Computed values

RuV2Si (space group Ama2, #40) / DFT-r2SCAN / colour CIELAB (L*): 82 / colour CIELAB (a*): 0.00 / colour CIELAB (b*): 2 / colour CIELAB (C*): 2
SrLaCuTe2S (space group Cmcm) / r²SCAN + spin-orbit coupling / valence spin splitting: 0.00 meV / valence spin splitting coefficient α: 0.00 eV Å / conduction spin splitting: 0.00 meV / conduction spin splitting coefficient α: 0.00 eV Å